GGA-PBEsol run on single Cu adatom at an A-type step on Cu(111) with Zn in every other edge site (remark: the added element's arrangement is assumed) finished: E(step foot) − E(terrace) = -0.668 eV
r2SCAN+rVV10 run on single Ir adatom at an A-type step on Ir(111) with Sn in every other edge site (remark: the adatom is metastable, as it's lower once it enters or rearranges the surface; the added element's arrangement is assumed) finished: E(step foot) − E(terrace) = -1.495 eV
GGA-PBEsol run on single Rh adatom at an A-type step on Rh(111) with Co in every other edge site (remark: the added element's arrangement is assumed) finished: E(step foot) − E(terrace) = -1.231 eV
GGA-PBEsol run on a single Ru adatom at a B step (with a triangular microfacet) of Ru(0001) (remark: functionals disagree on its spin) finished: E(step foot) − E(terrace) = -0.710 eV